Within GGA-PBEsol, Pt₅LaGe₃ (space group Cmc2₁) is found to have a computed bandgap of 0.00 eV.

Within HSE, MgGa2GeN4 (space group Pmn21) is found to have a smallest HSE06 direct gap between the first and second conduction bands near the band edge (up to 5 eV) of 2.31 eV.

TaCa₇Si₄O₁₇F (space group Pc) was studied in r²SCAN, where its computed bandgap equals 5.11 eV.

Within r²SCAN, orthorhombic perovskite erbium aluminate(001) surface is found to have a surface formation energy of 1.91 J/m2.

Within HSE, Cd₂MgO₃ (space group Cmc2₁) is found to have a computed bandgap of 2.26 eV.

Bi₁₆Al₃₁NbSb₁₆ (space group C2) was studied in r2SCAN+rVV10 (remark: the magnetic order is undecided), where its net magnetization equals 0.03 μB/atom.

Within r2SCAN+rVV10, In₂Eu₂Sr₂N (space group I4₁/amd) is found to have an elastic shear modulus of 26 GPa and a Young's modulus of 64 GPa.

ZnCuAgSiTe₄(102) surface (space group I4̄) was studied in HSE06, as a correction to r2SCAN+rVV10 (remark: about 0.4 eV less on a face of like energy), where its ionization energy (HSE06) equals 5.18 eV and its hybrid-functional (HSE06) electron affinity at the most stable facet equals 4.04 eV.